{"formula": "Mn2Sc", "sg": "Cmcm", "xc": "r2SCAN", "electric field gradient Vzz at Sc [×10²¹ V/m²]": -0.96, "EFG asymmetry parameter η at the Sc site": 0.03, "modulus of the scandium nuclear quadrupole coupling e²Qq/h [MHz]": 5.09, "highest ν_NQR(Sc) [MHz]": 1.09}
{"formula": "SrScIn2", "sg": "P4/mmm", "xc": "r2SCAN", "reflectivity (450 nm) [%]": 53, "reflectivity (550 nm) [%]": 58, "reflectivity (633 nm) [%]": 58, "reflectivity (650 nm) [%]": 58}